Calculated properties

Calculations on Bi₄La₅Sb (space group Immm) with MACE-MPA-0 (machine-learned potential) yield an E_form of -1.11 eV/atom.
With r²SCAN, we obtain for an iodine atom occupying a sulfur lattice site (I_S) (4-fold site) in V₃S₄ (space group P6₃/m) (1 of 16 replaced) a substitution energy E_sub of 1.60 eV.